Simulation summary

According to r²SCAN, Ru2Sn3 [Pcca] has a reflectance (450 nm) of 47 %, a reflectance (550 nm) of 49 %, a reflectance (633 nm) of 49 % and a reflectance (650 nm) of 49 %. At the r²SCAN level, Ca4In3 [R-3m] shows a reflectance (450 nm) of 54 %, a reflectance (550 nm) of 60 %, a reflectance (633 nm) of 62 % and a reflectance (650 nm) of 61 %.